DFT results

We ran r2SCAN+rVV10 on Mo-doped 2H-WS<sub>2</sub> (P63/mmc) with 4.17% of W sites substituted (7.7×10²⁰ cm⁻³) (layered bulk, periodic neutral impurities, cell held at the host r2SCAN+rVV10 lattice, point group -6m2 at the dopant) (remark: not checked against measurements) and found that its mean nearest-neighbor distance of Mo is 2.411 Å, its displacement of Mo from the lattice site is 0.00 Å and its mean nearest-neighbor distance of the replaced atom in the undoped host is 2.409 Å.